Crystal	Case	Functional	Remark	Result
freestanding (111)-oriented monoclinic ZrO₂ (P21/c) thin film with a thickness of 5 cation layers	HCl coverage of 3 per 49 Å² on each side	r²SCAN+rVV10	not checked against measurements; sensitive to the arrangement of H	abs(E_vac(top face) − E_vac(bottom face)) 0.00 eV; ionisation energy change ΔIE from the bare film (bulk band-edge reference, two-face average) 1.14 eV
a free-standing (010) film of 2 cation layers cut from polar orthorhombic (Pca21) Hf0.5Zr0.5O2	polar axis c, Hf and Zr in alternate planes, with 2 H2O taken up on each face per 27 Å² cell	r²SCAN+rVV10	not checked against measurements; sensitive to the arrangement of H	abs(E_vac(top face) − E_vac(bottom face)) 0.00 eV
freestanding (1̄11)-oriented monoclinic HfO₂ (P21/c) thin film with a thickness of 5 cation layers	2 O replaced by NH on each surface per 44 Å² cell	PBEsol on r²SCAN+rVV10 geometries	not checked against measurements; sensitive to the arrangement of H	abs(E_vac(top face) − E_vac(bottom face)) 0.00 eV